When a two-dimensional (2D) nanosheet of Bi1 I1 O1 (both in-plane lattice constants changed by +1.5%) is calculated with HSE06@PBE, the valence band maximum below the vacuum level is 6.96 eV.